DFT results

Within r2SCAN+rVV10, ordered Sr$_{0.8}$Ca$_{0.2}$Te (I4/mmm) (temp. 600 K) is found to have a frequency at 50% cumulative lattice thermal conductivity for 100 nm grains of 62 cm^-1 and a frequency at 90% cumulative lattice thermal conductivity for 100 nm grains of 96 cm^-1.
Within DFT-r2SCAN, gallosilicate bromide sodalite (BrGa$_{3}$Na$_{4}$O$_{12}$Si$_{3}$) (temp. 300 K) is found to have a frequency at 50% cumulative lattice thermal conductivity for 100 nm grains of 45 cm^-1 and a frequency at 90% cumulative lattice thermal conductivity for 100 nm grains of 134 cm^-1.
Within r2SCAN+rVV10, GeSe$_{4}$Sr$_{2}$ (Ama2) (temp. 300 K) is found to have a frequency at 50% cumulative lattice thermal conductivity for 100 nm grains of 43 cm^-1 and a frequency at 90% cumulative lattice thermal conductivity for 100 nm grains of 144 cm^-1.
Within r2SCAN+rVV10, ordered BaAs$_{0.5}$P$_{0.5}$ (Cm) (temp. 300 K) is found to have a frequency at 50% cumulative lattice thermal conductivity for 100 nm grains of 50 cm^-1 and a frequency at 90% cumulative lattice thermal conductivity for 100 nm grains of 106 cm^-1.